First-principles data

Calculations on the reaction CH3CH(CH3)OH* → CH3CH(CH3)O* + H* on Mo(110) precovered with 2.3 acac per nm² (1.75 nm² cell, acac: acetylacetonate) with harmonic transition-state theory on optB88-vdW//rev-vdW-DF2 (remark: the same calculation in rev-vdW-DF2 missed its lab check on clean surfaces' barriers; the layer has a lower arrangement that the search missed; any barrier to entering the layer is left out; may be too fast, as any rise to the separated fragments isn't counted) yield a base-10 logarithm of the reaction probability per incident gas molecule at 300 °C, if not blocked by the layer of -0.1. With harmonic transition-state theory on RPBE//rev-vdW-DF2, we obtain for the reaction Ir(C2H4)2(Cp)* → Ir(C2H4)(Cp)* + C2H4* on Ir(211) precovered with 1.6 (Cp) per nm² (periodic surface cell of 1.82 square nanometres) (remark: may be too fast, as any rise to the separated fragments isn't counted) a base-10 logarithm of the reaction probability per incident gas molecule at 300 °C, if not blocked by the layer of -17.9. With harmonic transition-state theory on r²SCAN+rVV10//rev-vdW-DF2, we obtain for the elementary step HCOOH* ⟶ HCOO* + H* on a Ru(0001) surface precovered with 2,3-dimethylbutadiene at 1.3 nm⁻² (1.59 nm² cell, dmbd: 2,3-dimethylbutadiene) (remark: the same calculation in rev-vdW-DF2 missed its lab check on clean surfaces' barriers; any barrier to entering the layer is left out) a base-10 logarithm of the reaction probability per incident gas molecule at 300 °C, if not blocked by the layer of 0.0. Calculations on the elementary step Rh(acac)(CO)2(ads) → Rh(acac)(CO)(ads) + CO(ads) on C2H5-precovered Rh(111) (5.1 C2H5/nm²) (1.57 nm² cell, acac: acetylacetonate) with harmonic transition-state theory on RPBE//rev-vdW-DF2 (remark: may be too fast, as any rise to the separated fragments isn't counted) yield a base-10 logarithm of the reaction probability per incident gas molecule at 300 °C, if not blocked by the layer of -22.5.